Pu (I4/mmm) by PBEsol → near-Fermi-level density of states (DOS, window half-width ≈ 0.4 eV) 3.139 states/eV per atom, VRH shear modulus G 26.57 GPa, isotropic Young's modulus in the Voigt–Reuss–Hill (VRH) scheme 68.71 GPa, maximum local spin moment 4.085 μB, ν (Hill average) 0.293, longitudinal sound velocity v_l (polycrystalline) 2.098 km/s [measured: Pu (P21/m): shear modulus 45 GPa, Young's modulus 96.5 GPa (isotropic); Pu (alpha, P21/m): longitudinal speed of sound 2.255 km/s (298 K); Pu (α-Pu, P21/m): Poisson's ratio 0.18]
Al3Sb2As (Cmcm), uniaxial strain ε = +2.4% along [001] by r2SCAN → near-Fermi-level density of states (DOS, window half-width ≈ 0.4 eV) 0.321 states/eV per atom, energy relative to the unstrained structure 3.668 meV/atom, uniaxial stress σ (positive in tension) 2.165 GPa
InGeTe2 (Imma) by r2SCAN → near-Fermi-level density of states (DOS, window half-width ≈ 0.4 eV) 0.347 states/eV per atom, energy relative to the R-3m ordering 0.906 meV/atom
In2NiPd9 (P4/mmm) by mBEEF → near-Fermi-level density of states (DOS, window half-width ≈ 0.4 eV) 0.811 states/eV per atom, spin polarization P close to the Fermi level -20.90 %, maximum local spin moment 1.085 μB
ReTiSe2Te2 (C2/m) by LDA → near-Fermi-level density of states (DOS, window half-width ≈ 0.4 eV) 0.456 states/eV per atom
MoNb11 (Cmmm) by r2SCAN → near-Fermi-level density of states (DOS, window half-width ≈ 0.4 eV) 1.287 states/eV per atom, VRH shear modulus G 22.85 GPa, isotropic Young's modulus in the Voigt–Reuss–Hill (VRH) scheme 65.78 GPa, ν (Hill average) 0.440, longitudinal sound velocity v_l (polycrystalline) 4.933 km/s, transverse elastic wave velocity in the polycrystal 1.621 km/s
Ir2MnMg (R-3m) by PBEsol → near-Fermi-level density of states (DOS, window half-width ≈ 0.4 eV) 0.598 states/eV per atom, maximum local spin moment 3.153 μB
Rh7Cu5 (P3m1) by PBEsol → near-Fermi-level density of states (DOS, window half-width ≈ 0.4 eV) 1.193 states/eV per atom
NbSTe (F-43m) by HSE06 → near-Fermi-level density of states (DOS, window half-width ≈ 0.4 eV) 0.494 states/eV per atom
In2AlSb3 (Imm2) by HSE06 → near-Fermi-level density of states (DOS, window half-width ≈ 0.4 eV) 0.286 states/eV per atom
lacunar spinel GaNb4S8, P = 2 GPa by GFN1-xTB (tight binding) → near-Fermi-level density of states (DOS, window half-width ≈ 0.4 eV) 0.856 states/eV per atom
AuGe4 (P3121) by LDA → near-Fermi-level density of states (DOS, window half-width ≈ 0.4 eV) 0.440 states/eV per atom